{"formula": "a-InGaZnO₄ (low density, 4.75 g/cc)", "case": "O atom (neighbours Zn at 1.90 Å (which has 4 O), In at 2.08 Å (4 O), In at 2.15 Å (5 O); 3.02 Å from the defect) at an O vacancy (charge +1; the missing O was bonded to 1 In and 2 Zn; nearest metals In at 1.9 Å, Zn at 2.4 Å, Zn at 2.7 Å, Ga at 3.2 Å and Ga at 3.4 Å)", "xc": "LAK on r2SCAN geometries", "remark": "a learned potential made the glass; this form is never the stable one in HSE06", "l = 0 component of the spin population in the atom's PAW augmentation sphere [electrons]": 0.010, "on-site p spin magnetisation within the PAW radius [electrons]": 0.073}